First-principles data

## HgKSbSe<sub>3</sub> (P2<sub>1</sub>/m, monoclinic)
r²SCAN+rVV10 results
theoretical least direct gap: 1.48 eV
theoretical band gap with spin-orbit coupling: 1.34 eV
measured: HgKSbSe3 (orthorhombic): band gap = 1.85 eV

## SrY5Te6 (C2/m)
r²SCAN+rVV10 results
field gradient Vzz (Sr): -0.60 ×10²¹ V/m²
field gradient's asymmetry (Sr): 0.09
quadrupole coupling size (Sr): 4.41 MHz
highest NQR line (Sr): 0.734 MHz

## Zn<sub>4</sub>AuAg<sub>3</sub>Ba<sub>2</sub> (P-4m2, tetragonal)
r2SCAN meta-GGA results
remark: metallic, and in good metals electrons carry most of the heat
bulk over shear modulus: 3.82
longitudinal sound speed: 3.10 km/s
transverse sound speed: 1.37 km/s
mean sound speed: 1.54 km/s
Debye temperature: 161 K
minimum lattice thermal conductivity: 0.40 W/(m K)

## BiAg<sub>3</sub>S<sub>3</sub> (R-3, rhombohedral)
r2SCAN meta-GGA results
mean Bader basin volume (Ag): 20.1 Å³
mean Bader basin volume (Bi): 21.5 Å³
mean Bader basin volume (S): 25.1 Å³

## ScRh5Ga4 (P4/mmm)
r2SCAN meta-GGA results
states at the Fermi level per eV per atom of its element (Sc 3d): 0.27
states at the Fermi level per eV per atom of its element (Rh 4d): 0.44
states at the Fermi level per eV per atom of its element (Ga 4s): 0.058
states at the Fermi level per eV per atom of its element (Ga 4p): 0.18

## Ga<sub>5</sub>Cu<sub>3</sub>La<sub>2</sub> (P-4m2, tetragonal)
r2SCAN meta-GGA results
electrons per atom (filled shells, Ga 4s): 1.1
band centre from the Fermi level (filled shells, Ga 4s): -6.47 eV
electrons per atom (filled shells, Ga 4p): 2.2
band centre from the Fermi level (filled shells, Ga 4p): -3.13 eV

## ScPdAgAu (I-4m2)
r2SCAN meta-GGA results
energy of formation: -0.62 eV per atom

## Au<sub>4</sub>Ag<sub>4</sub>Sr<sub>3</sub> (Immm, orthorhombic)
r2SCAN meta-GGA results
mean Bader basin volume (Sr): 19.5 Å³
mean Bader basin volume (Ag): 23.7 Å³
mean Bader basin volume (Au): 29.2 Å³

## Fe<sub>5</sub>Sr<sub>5</sub>O<sub>14</sub> (Pmmm, orthorhombic)
r²SCAN+U results
mean Bader basin volume (Sr): 15.4 Å³
mean Bader basin volume (Fe): 7.7 Å³
mean Bader basin volume (O): 12.3 Å³

## In<sub>3</sub>Zn<sub>2</sub>La<sub>3</sub> (Cmcm, orthorhombic)
r2SCAN meta-GGA results
width of hyperbolic range: 0.00 eV
mean interband ε2 from 800 to 2500 nm: 36

## YCsI<sub>4</sub> (C2/c, monoclinic)
HSE06 hybrid DFT results
theoretical least direct gap: 4.06 eV
theoretical band gap with spin-orbit coupling: 3.66 eV
theoretical least direct gap with spin-orbit coupling: 3.90 eV

## AlRh<sub>5</sub>Ti<sub>4</sub> (P4/mmm, tetragonal)
r2SCAN meta-GGA results
net moment: 0.00 μB per atom